Calculated properties

According to LDA + Kubo-Greenwood on PBEsol geometries, randomly placed Mo atoms on Ru sites in Ru [P63/mmc] (6.2 per 100 lattice sites, atoms at rest, averaged over directions) has a residual electrical resistivity of 7.0 uOhm cm and a residual electrical resistivity normalized by defect concentration of 1.1 μΩ cm per % of sites. According to PBE0-D3(BJ)//ωB97X-D3(BJ), the gas-phase reaction of WF6 with CH3C(O)OH to form W(CH3C(O)O)F5 by proton transfer and HF elimination (remark: the same calculation in ωB97M-V missed its lab check on transition metals' reaction enthalpies) has an enthalpy change of the reaction at 298 K of 37.3 kJ/mol.